Calculated properties

r2SCAN meta-GGA run on cubic Fe₁₁Si₅ (space group Pm3̄m), cadmium substitutional on iron (Cd_Fe) (next to 8 Fe), site fraction 1/22 finished: substitution energy = 2.8 eV
r2SCAN+rVV10 run on tetragonal magnesium germanium diarsenide (MgGeAs₂) (space group I4̄2d), vanadium substitutional on magnesium, site fraction 1/10 (remark: doubtful: the run may have ended in a false, metastable or unconverged electronic or spin state) finished: computed widest gap near the Fermi level = 0.760 eV, computed gap between filled and empty levels = 0.000 eV
BLYP+U run on orthorhombic SnTi₂PbO₆ (space group Amm2), manganese substitutional on titanium (Mn_Ti), site fraction 1/8 finished: computed widest gap near the Fermi level = 0.675 eV, computed gap between filled and empty levels = 0.675 eV
DFT-LDA run on monoclinic Mo₂NbS₂Se₄ (space group Cm), two-dimensional structure, 1L finished: density of states within about 0.2 eV of the Fermi level = 0.462 states/eV per atom